crystal	symmetry	method	remark	result
Au (111) (Fm-3m)/Hf3Al3C5 (0001) (P63/mmc) interface	-	r2SCAN+rVV10	-	work per unit area to separate the interface into two free surfaces 3.21 J/m2; shortest nearest-neighbour distance across the interface 2.46 Å; work function of Au minus that of Hf3Al3C5 2.03 eV
RuAl(110) on BaO-ended BaZrO3(001) (cubic perovskite structure)	-	r2SCAN+rVV10	this method failed a lab check: a work of adhesion's change between two substrates	reversible work per unit area to separate the interface into two free surfaces 0.990 J/m2; work of adhesion (limited to the metal's work of cohesion) 0.994 J/m2; Young's contact angle 129 °
D022 Al3Nb	-	r2SCAN	-	W_ad on α-Al2O3(0001) (r2SCAN) 0.89 J/m2; γ_int with α-Al₂O₃(0001) (r2SCAN) 2.82 J/m2; wetting ratio on sapphire(0001) (r2SCAN) 0.24
Cmc21 BaZnF4(010) on Pn-3m Cu2O(110)	-	r2SCAN+rVV10	-	shortest nearest-neighbour distance across the interface 1.93 Å
Ba3Mo on amorphous Al2O3	-	r2SCAN with HSE06 band edges	a learned potential made the glass; doubtful	barrier height Φ_Bp 5.10 eV
P-3m1 Sb2Te(0001) on Cmcm NiB(111)	-	r2SCAN+rVV10	-	work per unit area to separate the interface into two free surfaces 1.04 J/m2; shortest nearest-neighbour distance across the interface 2.30 Å; work function of Sb2Te minus that of NiB -1.13 eV
Pna21 CdP2(100) on F-43m InP(100)	-	r2SCAN+rVV10	-	work per unit area to separate the interface into two free surfaces 0.766 J/m2; shortest nearest-neighbour distance across the interface 2.45 Å; interfacial dipole energy -0.275 eV
I-42d AgInSe2(101) on Pm-3m TlCl(110)	-	r2SCAN+rVV10	-	work per unit area to separate the interface into two free surfaces 0.377 J/m2; shortest nearest-neighbour distance across the interface 2.49 Å; interfacial dipole energy 0.944 eV
Pd6Cu3Sn	P21/m	r2SCAN	-	ρ 10.90 g/cc; E_compound − E_competing phases 40 meV/atom; cohesion energy 4.19 eV atom⁻¹; electronic DOS g(E_F) 0.34 per eV per atom
Al (110) (Fm-3m)/Ba2ZnAs2 (010) (Ibam) interface	-	r2SCAN+rVV10	-	shortest nearest-neighbour distance across the interface 2.38 Å; interfacial dipole energy 2.25 eV
P63mc CdSe(0001)A on R-3 ZnGeO3(0001)	-	r2SCAN+rVV10 with HSE06 band edges	-	valence band lineup (CdSe measured from ZnGeO3) 2.26 eV; conduction band lineup (CdSe measured from ZnGeO3) -0.745 eV
Li2Mg2Ga	Cmcm	r2SCAN	-	B_0 36 GPa
P-3m1 TiSe2(0001) on Pm-3m BaNbO3(100)	-	r2SCAN+rVV10	-	work per unit area to separate the interface into two free surfaces 1.52 J/m2; shortest nearest-neighbour distance across the interface 3.11 Å; work function of TiSe2 minus that of BaNbO3 3.18 eV
TiTe2/1L-ZrS3 contact	-	r2SCAN+rVV10 with HSE06 band edges	this method failed a lab check: a barrier's change between two contacts, against spectra	barrier height Φ_Bn 0.312 eV; barrier height Φ_Bp 1.71 eV
NiO (100) (Fm-3m)/Pb2ZrTiO6 (110) (I4mm) [perovskite (100)] interface	-	r2SCAN+rVV10	-	work per unit area to separate the interface into two free surfaces 2.30 J/m2; shortest nearest-neighbour distance across the interface 2.10 Å; interfacial dipole energy 0.582 eV
MnBi (10-10) (P63/mmc)/Ba2ZnN2 (001) (I4/mmm), fit 2	-	r2SCAN+rVV10 with HSE06 band edges	this method failed a lab check: a barrier's change between two metals on one substrate	barrier height Φ_Bn 0.971 eV; barrier height Φ_Bp 0.213 eV